DFT results

At the HISS level, N_O with added H near the a-HfO2/a-In2O3 interface (z = 5.5 Å into amorphous In2O3, with z = 0 at interface 1) (remark: one site in one model; one charge is only metastable; the glass itself may hold the carrier; the passivant doesn't stay bonded at the defect; a nearby site is lower; a lower state of another sort isn't counted; includes a wider rearrangement of the stack; an unsure charge correction; the same calculation in HSE06 missed its lab check) shows a transition level above valence band of amorphous In2O3 (+5/+4) of 3.63 eV.
At the r2SCAN level, an ordered alloy with Y on 1 of 16 Cu sites in Cu (Fm-3m) (neutral Cu15Y cell of symmetry Im-3m, in tension along [110], other stresses relaxed) shows a distance between the Cu-Cu neighbours that the load stretches most (at 0% tensile strain) of 2.492 Å, a distance between the Cu-Cu neighbours that the load stretches most (at 1% tensile strain) of 2.525 Å, a distance between the Cu-Cu neighbours that the load stretches most (at 2.5% tensile strain) of 2.575 Å, a distance between the Cu-Cu neighbours that the load stretches most (at 3.8% tensile strain) of 2.619 Å, a distance between the Cu-Cu neighbours that the load stretches most (at 4.4% tensile strain) of 2.642 Å and a distance between the Cu-Cu neighbours that the load stretches most (at 5% tensile strain) of 2.665 Å.